Ba₂LuAgO₄ (space group #123) by DD-r2SCANH → computed E_gap 3.6 eV
Hf₃ZrC (space group #221) by HSE06 → computed E_gap 0.0 eV
Ir2GeSb (space group Pmc21) by TPSS → computed E_gap 0.0 eV
Pb₃Ge₅ (space group #38), (010) in-plane biaxial strain of +0.75% by HSEsol+SOC → computed E_gap 0.0 eV
SrSiO₃ (space group #160), at the lattice parameters of SrCO₃ by revTPSS → computed E_gap 2.0 eV
Sr₃NF₃ (space group #221) by HSE12 → computed E_gap 2.6 eV
Mo₂Cr₃Fe (space group #166), -1.5% strain applied along the [11-20] axis by PBEsol → computed E_gap 0.0 eV
ordered Ta₀.₂₅Nb₀.₇₅Mo (space group #47) by HSE12s → computed E_gap 0.0 eV
Au₃Cu (space group #65) by HSE06 → computed E_gap 0.0 eV; vs observed: Au3Cu (ordered L1_2, Pm-3m): band gap 0 eV (metallic, no gap)
ordered InAs₀.₈Sb₀.₂ (space group #119) by HISS+SOC → computed E_gap 0.4 eV
AlGaAsSb (space group Cc) by HSE06 → computed E_gap 1.6 eV
KGaSe₂ (space group #15), (001) in-plane biaxial strain of +0.8% by LDA → computed E_gap 2.2 eV
InGa6P4Sb3 (space group Cm) by r²SCAN → computed E_gap 0.4 eV
KPdO₆Br (space group #149) by sX-LDA → computed E_gap 3.3 eV
Au5Ag (space group P4/mmm) by HSE12s → computed E_gap 0.0 eV
stannite Cu₂CdSiTe₄, (110) in-plane biaxial strain of +2% by HISS+SOC → computed E_gap 1.2 eV